DFT results

| formula | case | theory | remark | ¹⁷O NMR quadrupolar coupling parameter C_Q [MHz] |
|---|---|---|---|---|
| amorphous InGaZnO4 (cooled at 3 K/ps) | O atom (bonded to 1 In and 3 Zn; to 1 In and 2 Zn without the defect; 2.57 Å from the defect) at interstitial H (charge -1; as H on metal; nearest metals In at 1.8 Å, Ga at 2.7 Å, Zn at 2.9 Å, Ga at 2.9 Å and In at 2.9 Å) | LAK on r²SCAN geometries | such values missed their lab check; a learned potential made the glass; usually not the lowest form at this charge; includes a lasting rearrangement of the glass | -1.72 |